Formula	System	Method	Remark	Result
gaseous YBr2⁻	singlet, anion of: yttrium dibromide	ωB97X-D3(BJ)	-	zero-point energy E$_{ZP}$ 0.030 eV
gaseous CBr	name: bromomethylidyne radical	ωB97X-D3(BJ)	-	zero-point energy E$_{ZP}$ 0.047 eV; vibrational constant ω$_{e}$ 756 cm-1
gaseous Y(OMe)	name: methoxoyttrium	ωB97X-D3(BJ)	-	zero-point energy E$_{ZP}$ 1.121 eV; lowest normal-mode frequency (harmonic) 125 cm-1; highest vibrational frequency in the harmonic approximation 3106 cm-1
gaseous AlH2(NEtMe2)⁺	singlet, cation of: (ethyldimethylamine)dihydridoaluminium	ωB97X-D3(BJ)	-	zero-point energy E$_{ZP}$ 4.549 eV
gaseous MoO2(Me-amd)2	name: bis(N,N'-dimethylacetamidinato)dioxomolybdenum	ωB97X-D3(BJ)	-	zero-point energy E$_{ZP}$ 7.383 eV
gaseous MgCl(NHMe)⁻	doublet, anion of: chloro(methylamido)magnesium	ωB97X-D3(BJ)	-	zero-point energy E$_{ZP}$ 1.459 eV; lowest normal-mode frequency (harmonic) 79 cm-1; highest vibrational frequency in the harmonic approximation 3568 cm-1
gaseous AlHBr2⁻	doublet, anion of: dibromohydridoaluminium	ωB97X-D3(BJ)	-	zero-point energy E$_{ZP}$ 0.225 eV
gaseous Zn(SMe)	name: (methanethiolato)zinc	ωB97X-D3(BJ)	-	zero-point energy E$_{ZP}$ 1.055 eV; lowest normal-mode frequency (harmonic) 87 cm-1; highest vibrational frequency in the harmonic approximation 3164 cm-1
gaseous allyl	name: allyl radical	ωB97X-D3(BJ)	-	zero-point energy E$_{ZP}$ 1.809 eV; lowest normal-mode frequency (harmonic) 432 cm-1; highest vibrational frequency in the harmonic approximation 3268 cm-1
gaseous TaF4(NCO)	name: tetrafluoro(isocyanato)tantalum	ωB97X-D3(BJ)	-	zero-point energy E$_{ZP}$ 0.609 eV; lowest normal-mode frequency (harmonic) 11 cm-1; highest vibrational frequency in the harmonic approximation 2374 cm-1
gaseous ZnH(vinyl)	name: hydrido(vinyl)zinc	ωB97X-D3(BJ)	-	zero-point energy E$_{ZP}$ 1.307 eV; lowest normal-mode frequency (harmonic) 204 cm-1; highest vibrational frequency in the harmonic approximation 3191 cm-1
gaseous Al(OiPr)	name: isopropoxoaluminium	ωB97X-D3(BJ)	-	zero-point energy E$_{ZP}$ 2.685 eV
gaseous GeMe2I2⁻	doublet, anion of: diiododimethylgermane	ωB97X-D3(BJ)	-	zero-point energy E$_{ZP}$ 2.015 eV
gaseous AlHI⁻	singlet, anion of: hydridoiodoaluminium	ωB97X-D3(BJ)	-	zero-point energy E$_{ZP}$ 0.145 eV
gaseous InMe(OtBu)⁻	singlet, anion of: (tert-butoxo)(methyl)indium	ωB97X-D3(BJ)	-	zero-point energy E$_{ZP}$ 4.301 eV
gaseous n-C3F7⁻	singlet, anion of: heptafluoropropyl radical	ωB97X-D3(BJ)	-	zero-point energy E$_{ZP}$ 0.945 eV
gaseous InMe(hfac)⁺	singlet, cation of: (hexafluoroacetylacetonato)(methyl)indium	ωB97X-D3(BJ)	-	zero-point energy E$_{ZP}$ 2.842 eV
gaseous Hf(NMe2)⁺	singlet, cation of: (dimethylamido)hafnium	ωB97X-D3(BJ)	-	zero-point energy E$_{ZP}$ 2.233 eV
gaseous LaOBr	name: bromooxolanthanum	ωB97X-D3(BJ)	-	zero-point energy E$_{ZP}$ 0.072 eV
gaseous Al(nPr)Cl⁺	singlet, cation of: chloro(propyl)aluminium	ωB97X-D3(BJ)	-	zero-point energy E$_{ZP}$ 2.592 eV
gaseous SnHCl⁺	doublet, rearranged, cation of: chlorohydridotin	ωB97X-D3(BJ)	-	zero-point energy E$_{ZP}$ 0.221 eV
gaseous Co(CO)3⁻	singlet, anion of: tricarbonylcobalt	ωB97X-D3(BJ)	-	zero-point energy E$_{ZP}$ 0.643 eV; lowest normal-mode frequency (harmonic) 46 cm-1; highest vibrational frequency in the harmonic approximation 2047 cm-1
gaseous Sc(SiH3)Cl2⁺	doublet, rearranged, cation of: dichloro(silyl)scandium	ωB97X-D3(BJ)	-	zero-point energy E$_{ZP}$ 0.795 eV; lowest normal-mode frequency (harmonic) 45 cm-1; highest vibrational frequency in the harmonic approximation 2378 cm-1
gaseous Mo(acac)2	name: bis(acetylacetonato)molybdenum	ωB97X-D3(BJ)	-	zero-point energy E$_{ZP}$ 6.178 eV
gaseous WO2(OiPr)2⁻	doublet, anion of: diisopropoxodioxotungsten	ωB97X-D3(BJ)	-	zero-point energy E$_{ZP}$ 5.501 eV
gaseous ZrF(NH2)	name: amidofluorozirconium	ωB97X-D3(BJ)	a ground state's spin is unsure	zero-point energy E$_{ZP}$ 0.695 eV; lowest normal-mode frequency (harmonic) 133 cm-1; highest vibrational frequency in the harmonic approximation 3635 cm-1
gaseous InMe(acac)⁺	singlet, cation of: (acetylacetonato)(methyl)indium	ωB97X-D3(BJ)	-	zero-point energy E$_{ZP}$ 4.080 eV
gaseous BeO⁺	doublet, cation of: beryllium monoxide	ωB97X-D3(BJ)	-	zero-point energy E$_{ZP}$ 0.079 eV; vibrational constant ω$_{e}$ 1269 cm-1
gaseous PbH2⁺	doublet, in loosely held pieces, cation of: lead dihydride	ωB97X-D3(BJ)	-	zero-point energy E$_{ZP}$ 0.327 eV
gaseous MnMe(CO)⁺	sextet, cation of: carbonyl(methyl)manganese	ωB97X-D3(BJ)	-	zero-point energy E$_{ZP}$ 1.129 eV; lowest normal-mode frequency (harmonic) 27 cm-1; highest vibrational frequency in the harmonic approximation 3137 cm-1
gaseous VBr2⁺	triplet, cation of: vanadium dibromide	ωB97X-D3(BJ)	-	zero-point energy E$_{ZP}$ 0.055 eV
gaseous TiO(OH)2⁻	doublet, anion of: dihydroxooxotitanium	ωB97X-D3(BJ)	-	zero-point energy E$_{ZP}$ 0.753 eV; lowest normal-mode frequency (harmonic) 82 cm-1; highest vibrational frequency in the harmonic approximation 3937 cm-1